Simulation summary

3R-NbS2 by GFN1-xTB (tight binding) (remark: doubtful: it relaxed to a cell whose proportions differ from the given one's by over 8%) => volume 15.9 Å³/atom
CaCdSi2O6 (space group P4/mmm), 1 + 1 superlattice by DFT (PBEsol) => volume 9.1 Å³/atom
Zr3AlC (space group No. 221) by TPSS => calculated band gap 0.00 eV
CaTlSCl, sheet by HSE12s => calculated band gap 3.57 eV
Ag3Sn (space group No. 44) by LAK => calculated band gap 0.00 eV [measured: Ag3Sn (Pmmn): band gap 0 eV (a metal, no gap)]
CaMgSbI, nanosheet by rVV10 => ionization potential 5.24 eV
BaSrCa4SeTe5 (space group No. 8), 1 + 1 superlattice by HSE06 hybrid DFT => mean distance from Sr to its 6 nearest neighbours 3.276 Å, mean distance from Ba to its 6 nearest neighbours 3.361 Å
Pb3NBi (space group P63/mmc) by PET-OMAD-S (machine-learned potential) => formation energy 0.25 eV/atom
YZrNi2Al (space group Imm2) by DFT (PBEsol) => volume 16.9 Å³/atom
Pb2CdS3 (space group No. 71) by r2SCAN meta-GGA (remark: doubtful) => electron effective mass 0.26 m_e
NbSeS (space group R3m), 2 + 2 superlattice by r²SCAN+D3(BJ) => density of states within about 0.4 eV of the Fermi level 0.702 states/eV per atom, shear modulus (Hill average) 28.36 GPa, Young's modulus (Hill average) 71.53 GPa, elastic constant C11 170.3 GPa, elastic constant C12 59.96 GPa, elastic constant C13 8.93 GPa
CrSCl, sheet, two layers, turned 180°, Cl over Cl by TM (remark: doubtful) => electron affinity 5.47 eV